Simulation summary

Formula	Space group	Case	Method	Remark	Result
Ruddlesden-Popper Ba2ZrO4	-	substitutional gallium on the zirconium site (Ga_Zr), substitution level 1/5	r2SCAN+D3(BJ)-ATM	-	total spin moment per cell 0.991 μB; maximum spin magnetic moment on a single atom 0.122 μB
B3 Ga10 Mg2 N3 P12	P1	closely spaced dopants	r2SCAN+D4	doubtful	total spin moment per cell 0.284 μB; maximum spin magnetic moment on a single atom 0.058 μB
LaBiO3	P21/c	neutral La vacancy, 40-atom cell	LDA	-	total spin moment per cell 1 μB; maximum spin magnetic moment on a single atom 0.213 μB
Se1 Te1 Zn2	P3m1	substitutional bismuth on the tellurium site (Bi_Te) (site 4 of 4), substitution level 1/12	r2SCAN	doubtful: the moment doesn't fit the electron count, so bands are partly filled on this k-mesh	total spin moment per cell 0.556 μB; maximum spin magnetic moment on a single atom 0.108 μB
BeCdSe2	I-42d	neutral Cd vacancy, 32-atom cell	r2SCAN	-	total spin moment per cell 2 μB; maximum spin magnetic moment on a single atom 0.294 μB
tetragonal scheelite BiVO4	I41/a	W substituting for V, 1 in 4	PBEsol	-	total spin moment per cell 0.919 μB; maximum spin magnetic moment on a single atom 0.221 μB
Cl2 Mn2 S1	C2/m	neutral sulfur on the manganese site (S_Mn), 30-atom supercell	optB86b-vdW+U	-	total spin moment per cell 5.001 μB; maximum spin magnetic moment on a single atom 4.585 μB
Cd3 Mg3 S2 Se4	Cm	neutral vacant magnesium site (Va_Mg) (site 2 of 3), 36-atom supercell	PBEsol+SOC	doubtful: the moment doesn't fit the electron count, so bands are partly filled on this k-mesh	total spin moment per cell 1.688 μB; maximum spin magnetic moment on a single atom 0.211 μB; maximum absolute local orbital moment 0.019 μB
Li2PdTeO6	R3	As substituting for Te, 1 in 4	r2SCAN+rVV10	-	total spin moment per cell 1 μB; maximum spin magnetic moment on a single atom 0.093 μB
LiNbFeSn	F-43m	neutral Sn-on-Nb antisite, 32-atom cell	LDA	doubtful: the moment doesn't fit the electron count, so bands are partly filled on this k-mesh	total spin moment per cell 0.554 μB; maximum spin magnetic moment on a single atom 0.121 μB
Ce1 K1 S4 Si1	P2_1	substitutional phosphorus on the sulfur site (P_S) (site 2 of 4), 12.5% P substitution	r2SCAN	-	total spin moment per cell 1 μB; maximum spin magnetic moment on a single atom 0.671 μB
Al1 N6 Sc4 Y1	P3m1	neutral vacant yttrium site (Va_Y), 48-atom supercell	LDA	doubtful: the moment doesn't fit the electron count, so bands are partly filled on this k-mesh	total spin moment per cell 0.860 μB; maximum spin magnetic moment on a single atom 0.089 μB
Mg2 S7 Se1 Zn6	Cm	neutral vacant magnesium site (Va_Mg) (site 1 of 2), 32-atom supercell	r2SCAN	doubtful: the moment doesn't fit the electron count, so bands are partly filled on this k-mesh	total spin moment per cell 1.87 μB; maximum spin magnetic moment on a single atom 0.381 μB
Pb3O4	Pbam	Co substituting for Pb (site 1 of 2), 1 in 12	r2SCAN	-	total spin moment per cell 1 μB; maximum spin magnetic moment on a single atom 0.882 μB
Ag1 Cl6 Na2 Tl1	R3	substitutional cadmium on the thallium site (Cd_Tl), substitution level 1/4	r2SCAN	doubtful	total spin moment per cell 0.250 μB; maximum spin magnetic moment on a single atom 0.037 μB
melilite-type Ba2CuGe2O7	-	substitutional fluorine on the oxygen site (F_O) (next to 2 Ge), substitution level 1/28	r2SCAN+rVV10	-	total spin moment per cell 3 μB; maximum spin magnetic moment on a single atom 0.555 μB